Calculated properties

4H-silicon carbide [P63mc, No. 186], antisite silicon on the carbon sublattice adjacent to a vacancy on the carbon sublattice, 4H polytype, charge 0, on the C site with 4 Si at 1.89 Å and the C site with 4 Si at 1.88 to 1.90 Å, atom: C with 4 Si at 1.90 to 1.97 Å, 2.9 Å from the defect by r2SCAN (remark: leaves out electrons in basins with no nucleus) -> Bader charge of C (ground state) -2.65 e, change in the Bader charge of C (from the perfect crystal) 0.08 e
bare Ru(0001), C atom (bonded to 2 H, C and Si) of intact adsorbed Si(nPr)Cl3, coverage 0.99 per nm² by r²SCAN on r²SCAN+rVV10 geometries (remark: at best metastable, as a reacted form is lower) -> Bader charge of C (ground state) -0.75 e, Bader charge of C (with the core hole, counting its charge) -1.44 e, adsorbate's gain of Bader electrons with the core hole (which overstates the charge transfer) 0.44
clean Mo(110) surface, C atom (bonded to 3 H and C) of intact adsorbed BuNH2, adsorbed at an areal density of 0.89/nm² by r²SCAN on r²SCAN+rVV10 geometries -> Bader charge of C (ground state) 0.06 e
clean (100)-oriented TiN surface, C atom (bonded to 2 C and O, and to Ti of the surface) of intact adsorbed hexafluoroacetylacetone (enol), adsorbed at an areal density of 0.86/nm² by r²SCAN on r²SCAN+rVV10 geometries (remark: at best metastable, as a reacted form is lower) -> Bader charge of C (ground state) 0.20 e, Bader charge of C (with the core hole, counting its charge) -0.58 e, adsorbate's gain of Bader electrons with the core hole (which overstates the charge transfer) 0.54
Si3N4(0001) (β phase, NH2: 6.0 nm⁻², NH: 6.0 nm⁻²), C atom (in CH5InN; bonded to 3 H and In) of the adsorbed product of the step N-InMe2* + NH3 → N-InMe(NH2)* + CH4 (earlier: InMe3 binds at N-H and loses Me as CH4), adsorbed at an areal density of 0.67/nm² by r²SCAN on r²SCAN+rVV10 geometries (remark: the product may have lower forms) -> Bader charge of C (ground state) -0.35 e, Bader charge of C (with the core hole, counting its charge) -1.19 e, adsorbate's gain of Bader electrons with the core hole (which overstates the charge transfer) 0.21
α-cristobalite SiO2(101) with 4.9 single silanols per nm², C atom (bonded to H, 2 C and Mg; one of 8 alike) of intact adsorbed Mg(EtCp)2, coverage 0.61 per nm² by r²SCAN on r²SCAN+rVV10 geometries -> Bader charge of C (ground state) -0.23 e, Bader charge of C (with the core hole, counting its charge) -1.30 e, adsorbate's gain of Bader electrons with the core hole (which overstates the charge transfer) 0.07, range of the initial-state C 1s shifts over the like atoms (highest less lowest) 0.27 eV
gaseous methoxytrimethylsilane (SiMe3(OMe)), C atom (bonded to 3 H and Si; one of 3 alike), isolated molecule by r²SCAN on r²SCAN+rVV10 geometries -> Bader charge of C (ground state) -0.69 e, Bader charge of C (with the core hole, counting its charge) -1.38 e, range of the initial-state C 1s shifts over the like atoms (highest less lowest) 0.06 eV
bare Ir(111), C atom (in CH3; bonded to 3 H, and to 2 Ir of the surface; one of 2 alike) of reacted SiMe3(NHSiMe3) (split into C4H13NSi2 (on Ir) and 2 × CH3 (on Ir)), coverage 0.98 per nm² by r²SCAN on r²SCAN+rVV10 geometries (remark: other products may be lower) -> Bader charge of C (ground state) -0.27 e, Bader charge of C (with the core hole, counting its charge) -1.03 e, adsorbate's gain of Bader electrons with the core hole (which overstates the charge transfer) 0.87